Computed values

[LDA] 6-layer stack of BN in Ab Bc Ca Bc Ca Ab stacking, stacking listed bottom to top, anions in uppercase (remark: not checked against measurements): spacing between the facing atomic planes of layers 1 and 2 (from the bottom) = 3.228 Å, spacing between the facing atomic planes of layers 2 and 3 (from the bottom) = 3.233 Å, spacing between the facing atomic planes of layers 3 and 4 (from the bottom) = 3.229 Å, spacing between the facing atomic planes of layers 4 and 5 (from the bottom) = 3.230 Å, spacing between the facing atomic planes of layers 5 and 6 (from the bottom) = 3.228 Å
[optB86b-vdW] 4-layer stack of MoSi2N4 in AbBcBbA BcCaCcB CaAbAaC BcCaCcB stacking, stacking listed bottom to top, anions in uppercase (remark: not checked against measurements): spacing between the facing atomic planes of layers 1 and 2 (from the bottom) = 2.986 Å, spacing between the facing atomic planes of layers 2 and 3 (from the bottom) = 2.984 Å, spacing between the facing atomic planes of layers 3 and 4 (from the bottom) = 2.985 Å
[r²SCAN+rVV10] GaSe multilayer of 4 layers stacked AbbA-CaaC-BccB-CbbC, stacking listed bottom to top, anions in uppercase: spacing between the facing atomic planes of layers 1 and 2 (from the bottom) = 3.303 Å, spacing between the facing atomic planes of layers 2 and 3 (from the bottom) = 3.299 Å, spacing between the facing atomic planes of layers 3 and 4 (from the bottom) = 3.331 Å
[LDA] a 3-layer stack of α-In2Se3-type In2S3 (fourfold side down) in AbBcA BaAcB AbBcA stacking, sites lettered from the bottom, anions in capitals (remark: not checked against measurements; rough, as the gap is nearly or fully closed): spacing between the facing atomic planes of layers 1 and 2 (from the bottom) = 2.791 Å, spacing between the facing atomic planes of layers 2 and 3 (from the bottom) = 2.789 Å
[optB86b-vdW] 4-layer GaS with stacking sequence AbbA-BccB-CbbC-AccA, stacking listed bottom to top, anions in uppercase (remark: not checked against measurements): spacing between the facing atomic planes of layers 1 and 2 (from the bottom) = 3.123 Å, spacing between the facing atomic planes of layers 2 and 3 (from the bottom) = 3.140 Å, spacing between the facing atomic planes of layers 3 and 4 (from the bottom) = 3.123 Å